Simulation summary

WMoS3Se (space group P-3m1), substitutional phosphorus impurity at the selenium site, 1 in every 6 substituted; SCAN+rVV10 (remark: doubtful); net spin magnetization integrated over the cell: 0.355 μ_B; max. atomic spin moment m_s: 0.068 μ_B
Ca5ZnPb3 (space group P63/mcm); DFT-HSE06; calculated VBM–CBM gap: 0.0 eV
Ca2MgAu3Al4 (space group C222); vdW-DF-cx; DOS near E_F (about ±0.4 eV): 0.496 states/eV per atom
Sr2In3Bi2 (space group C2/m); DFT-r2SCAN; cell volume per atom: 32 Å3/atom
Zr7C2N5 (space group C2/m), neutral zirconium vacancy (site 4 of 4), relative to the pure elements, supercell of 42 atoms; r2SCAN+SOC (remark: doubtful: it includes the strain energy of another functional's geometry); formation energy E_f: 7.7 eV
BTO (space group Amm2), substitutional rubidium impurity at the barium site, 1 in every 8 substituted; TM (remark: doubtful); net spin magnetization integrated over the cell: 0.326 μ_B; max. atomic spin moment m_s: 0.021 μ_B
α-stannous oxide, substitutional lead impurity at the tin site, 1 in every 16 substituted; DFT (LDA) (remark: doubtful: it includes the strain energy of another functional's geometry); substitution energy: 0.3 eV
Ni7Au2 (space group P-31m), neutral antisite nickel on the gold sublattice, supercell size: 27 atoms, chemical potential limit: Au-rich; DFT-HSE06 (remark: doubtful: it includes the strain energy of another functional's geometry); formation energy E_f: -0.7 eV